Calculated properties

At the DFT-PBEsol level, monoclinic ZrAg2In (space group #10) shows an enthalpy of formation of -0.1 eV atom⁻¹.